Within HISS, Y₂PdGa (P4/mmm) is found to have a computed band gap of 0.00 eV.
Within r2SCANh, GaPSSe₃ (P1) is found to have a computed band gap of 2.58 eV.
Measurements on unstrained BeO (P63mc) find a band gap of 10.59 eV (ground-state structure, not zinc-blende). beryllium monoxide (I4/m) (+4.5% biaxial strain parallel to (001), zero out-of-plane strain) was studied in r2SCAN50, where its computed band gap equals 10.94 eV.
WZrS2Se2 (P3m1) was studied in BEEF-vdW, where its computed band gap equals 0.00 eV.